DFT results

compound & space group & case & theory & remark & result \\
\hline
Mn$_{16}$TiSi$_{15}$O$_{48}$ & P1 & - & r2SCAN+U & - & net magnetic moment 0.0 μB/atom \\
MgZr$_{2}$Ga$_{2}$(111) slab & P4/mbm & - & r2SCAN & - & surface energy 1.8 J/m2 \\
hexagonal Laves phase TbOs$_{2}$ & - & - & r2SCAN & - & shear modulus 48 GPa; Young's modulus 135 GPa \\
AgNb$_{2}$Te$_{4}$ & Pm & - & r2SCAN+rVV10 & - & shear modulus 24 GPa; Young's modulus 64 GPa \\
GdTeBr & Pmmn & - & r2SCAN & - & volume 37 Å³/atom \\
SrSn$_{3}$S$_{4}$ & P2$_{1}$/m & no spin & HSE06+D3 & - & formation energy -1.0 eV/atom \\
YV3O9 & C2/c & - & r2SCAN & - & shear modulus 17 GPa; Young's modulus 42 GPa \\
Zr$_{3}$W(P$_{2}$O$_{7}$)$_{4}$(010) slab & P1 & - & r2SCAN & - & surface energy 0.9 J/m2 \\
Cu$_{2}$InAlSe$_{2}$S$_{2}$ & P1 & - & r2SCAN, at 300 K & - & density-of-states mass of the electrons 0.16 mₑ; density-of-states mass of the holes 1.60 mₑ \\
MgCl$_{6}$ & P$\bar{1}$ & - & r2SCAN+U, scaled to measurement & - & energy of Mn²⁺'s emission from r2SCAN+U 1.57 eV \\
WCoSi & Pnma & - & r2SCAN & the magnetic order is undecided & net magnetic moment 0.0 μB/atom \\
BeCdSn2P4 & I-4 & - & r2SCAN & - & calculated band gap 1.2 eV \\